DFT results

reaction Ni(tmeda)Cl2(g) + chd(g) → Ni(s) + tmeda(g) + C6H6(g) + 2 HCl(g), chd: 1,3-cyclohexadiene, tmeda: tetramethylethylenediamine by optB88-vdW//rev-vdW-DF2 (remark: this method missed its lab check, putting depositions too far uphill) → ΔE$_{rxn}$ (electronic) 0.61 eV, free energy change of the reaction at 200 °C, 1 bar of each gas -1.12 eV, free energy change of the reaction at 300 °C, 1 bar of each gas -1.42 eV, free energy change of the reaction at 400 °C, 1 bar of each gas -1.72 eV